crystal  case  functional  remark  result
Ru(0001), with a quarter layer of O in hcp hollows (2×2)  surface Ru atom (bonded to 9 Ru, and to C of the adsorbate; 1.2 Å below the adsorbate-free surface's top heavy atom) beside intact adsorbed Pt(MeCp)Me3, coverage 0.99 per nm²  r2SCAN ΔSCF on r2SCAN+rVV10 geometries  its lab check passed, but had no case like this; partly dissociated, with a bond stretched by over 18%  core-level Ru 3d5/2 binding energy (from the Fermi level, calibrated to one measured line) 279.58 eV; core-level Ru 3d5/2 binding-energy shift (relative to the substrate's own line) -0.42 eV; initial-state part of the Ru 3d5/2 shift (relative to the substrate's own line) -0.38 eV; final-state (screening) part of the Ru 3d5/2 shift (relative to the substrate's own line) -0.04 eV
bare RuAl(110)  surface Ru atom (bonded to H, 6 Al and 4 Ru, and to Si of the adsorbate; 0.1 Å above the adsorbate-free surface's top heavy atom; one of 2 alike) beside reacted SiH2Cl2 (split into ClSi (on Ru), 2 × H (on Ru) and Cl (on Al and Ru)), coverage 1.00 per nm²  PBEsol ΔSCF on r2SCAN+rVV10 geometries  its lab check passed, but had no case like this; its calibration, in a metal, may not carry over; other products may be lower  core-level Ru 3d5/2 binding energy (from the Fermi level, calibrated to one measured line) 278.99 eV